With PBEsol, we obtain for V2Cu3Au in Pm, No. 6 a volume of 13 Å³/atom. Calculations on the (110) surface of CdSnSb2 in I-42d (9.2 Å film) with HISS+SOC yield a calculated direct band gap of 1.214 eV. With PBEsol, we obtain for the (10-10) surface of Pt2NiAl4 in R-3m (4.8 Å film) a DOS within ~0.2 eV of E_F of 0.438 states/eV per atom. With MACE-MPA-0 (machine-learned potential), we obtain for ThCuAsO (100) in P4/nmm, No. 129 (7.9 Å slab) a γ_surf of 1.1 J/m^2. Calculations on TaW5Mo in Fmm2, No. 42 with EAM (force field) yield a bulk elastic modulus of 286 GPa. With PBEsol, we obtain for Ti4Fe5Al (110) in P4/mmm, No. 123 (6.2 Å slab) a magnetic moment per atom of 0.3 μB/atom. With LDA, we obtain for C substituting for P (site 2 of 2) in Nb2AsP in C2 (1 in 9) (remark: doubtful: it includes the strain energy of another functional's geometry) an energy of substitution of 3.0 eV. With r2SCAN, we obtain for a neutral titanium-site vacancy (V_Ti) in Ti2FeAl3 in P63/mmc, No. 194 (36 atoms/cell) (remark: doubtful) an average displacement of first-nearest-neighbor atoms away from the defect site of 0.053 Å and a largest displacement of a host atom of 0.295 Å.